{"compound": "hydroxylated α-Al2O3(0001), with 15.3 bridging OH per nm²", "system": "band of the O-H stretch of OH bonded to two Al (one mode per cell) at the reacting site after the step O-H* + O-MoF5* → (O)2MoF4* + HF (earlier: MoF6 binds at O-H and loses F as HF), 1.4 nm² cell", "method": "rev-vdW-DF2", "remark": "such values missed their lab check in r2SCAN+rVV10; the product may have lower forms", "vibrational frequency in the harmonic approximation [1/cm]": 3690}